{"formula": "surface step Al(CH₃)Cl₂* → AlCl₂* + CH₃* on aluminum/copper-terminated θ-CuAl₂(101)", "xc": "RPBE//rev-vdW-DF2", "E_TS − E_IS, with the adsorbed reactant as initial state [eV]": 0.55, "TS energy vs. gas-phase reactant [eV]": -0.02}
{"formula": "carbon interstitial close to the amorphous Al₂O₃/amorphous InGa₃Zn₂O₈ interface", "case": "0.8 Å into the amorphous InGa3Zn2O8 from interface 2, bonded to 1 Ga + 2 O at charge +2, bonded to 1 Ga + 1 In + 1 O at charge 0", "xc": "HSE06", "remark": "one site in one model; one charge is only metastable; includes a wider rearrangement of the stack; this method missed its lab check", "thermodynamic charge-state transition energy (+2/+1) measured from the valence band top of amorphous InGa₃Zn₂O₈ [eV]": 4.11, "E_C − E_t (+2/+1, a-InGa₃Zn₂O₈) [eV]": -1.25, "thermodynamic charge-state transition energy (+2/+1) measured from the valence band top of amorphous Al₂O₃ [eV]": 3.73, "E_C − E_t (+2/+1, a-Al₂O₃) [eV]": 1.71}
{"formula": "monoclinic HfO₂", "case": "defect pair of a Ta dopant on a Hf site and a Ba dopant on a Hf site (Ta(Hf)–Ba(Hf)), charge 0, spin 1/2, about C1 symmetry, nucleus: Ta with 7 O at 1.85 to 2.24 Å, part of the defect, 4.68 Å from the atom with the most spin", "xc": "DD-PBE0 on HSE06 geometries", "remark": "this charge is never the stable one", "net unpaired spin inside the atomic Voronoi polyhedron [electrons]": 0.000}
{"formula": "adsorbate-free rutile-type SnO₂(110)", "case": "ordered monolayer of the carboxylic acid C13H10O2 (R-COOH → RCOO* + H*, R = biphenyl-4-yl, H* on a surface anion), packing density 2.33 molecules/nm², 1 per supercell", "xc": "r2SCAN+rVV10 on rev-vdW-DF2 geometries", "remark": "not checked against measurements; sensitive to the slab's thickness", "energy of reaction per attached molecule starting from the unfunctionalised substrate and the gas (negative if downhill) [eV]": -3.34}
{"formula": "a free-standing (010) film of 6 cation layers cut from monoclinic (P21/c) ZrO2", "case": "with 1 × (3 O replaced by 2 N) on each face per 27 Å² cell", "xc": "r2SCAN+rVV10", "remark": "not checked against measurements", "effective coordination number (ECoN) of cation layer 2, counted from the surface (average of the two surfaces)": 6.9}
{"formula": "Hf₀.₅Zr₀.₅O₂, polar orthorhombic Pca21 structure, O sublattice 1.56% vacant with no charge compensation", "case": "(001) epitaxial film, biaxial strain of +2%, alloy modelled by one Hf₁₆Zr₁₆O₆₃ SQS, spatially uniform switching where the spacer layers turn polar and the polar layers turn into spacers", "xc": "HSE06 on r2SCAN+rVV10 geometries", "calculated E_gap (at the transition state) [eV]": 2.22}
{"formula": "ZnSe", "sg": "F4̄3m, no. 216", "case": "under uniaxial tension along [111], all other stress components relaxed", "xc": "RPBE", "remark": "not checked against measurements", "engineering tensile strain at peak stress [%]": 11.2}
{"formula": "reaction AlH3(N(CH3)3)* → AlH3* + N(CH3)3* on Al/Sc-terminated Al3Sc(111) precovered with 3.4 N(CH3)2 per nm²", "case": "cell cross-section 1.16 nm^2", "xc": "RPBE//rev-vdW-DF2", "remark": "the layer rearranges into a higher form than its reference, and a lower one may exist; an adsorbed state may be short-lived; only an estimate, as no saddle converged; the reactant is unbound in this method, so this means little", "E_TS − E_IS, with the adsorbed reactant as initial state [eV]": 0.27}